DFT results

We ran non-spin-polarized r²SCAN+rVV10//rev-vdW-DF2 on the reaction Al(Me-amd)Cl2* → AlCl2* + Me-amd* on Ni2Al3(10-11) (Me-amd: N,N'-dimethylacetamidinate) (remark: the same calculation in rev-vdW-DF2 missed its lab check; these minima needn't be the lowest) and found that its forward barrier height from the neighboring reactant-side minimum to the saddle point is 0.069 eV and its transition-state energy relative to the local minimum just after it on the reaction path is 0.013 eV.